DFT results

| Compound | Case | Theory | Remark | Isotropic hyperfine coupling constant of ¹⁷⁷Hf [MHz] | ¹⁷⁷Hf dipolar HFC A_dip (A∥ = A_iso + 2A_dip) [MHz] |
|---|---|---|---|---|---|
| ferroelectric orthorhombic HfO₂ | oxygen vacancy neighboring a silicon substitutional on hafnium (VO–SiHf), charge +1, spin 1/2, on the O site with 4 Hf at a mean 2.18 Å, about C1 symmetry, nucleus: Hf with 6 O at 2.02 to 2.26 Å, with the most spin | HSE06 | hardly checked against measurements for such a metal; the electron may be partly the host's own; the orbital term is left out, and may be large; the isotropic part lacks core polarization | 156 | 12.0 |